crystal	case	method	remark	result
a free-standing (100) film of 8 cation layers cut from tetragonal (P42/nmc) HfO2	indexed on a 3.6 × 3.6 × 5.2 Å cell, with 1 NH3 taken up on each face per 37 Å² cell	r²SCAN+rVV10	not checked against measurements; it may have no barrier to the lower form; only metastable	effective coordination number in cation layer 1 (counted from the surface, mean of both faces) 5.9; effective coordination number in cation layer 2 (counted from the surface, mean of both faces) 6.9; effective coordination number in cation layer 3 (counted from the surface, mean of both faces) 6.4; effective coordination number in cation layer 4 (counted from the surface, mean of both faces) 6.6
freestanding ZrO$_2$ membrane with (111) faces and 5 cation layers, derived from the monoclinic P21/c polymorph	3 H$_2$O(ads) per side per cell, cell area 49 Å²	r²SCAN+rVV10	not checked against measurements	effective coordination number in cation layer 1 (counted from the surface, mean of both faces) 6.5; effective coordination number in cation layer 2 (counted from the surface, mean of both faces) 6.6; effective coordination number in cation layer 3 (counted from the surface, mean of both faces) 6.7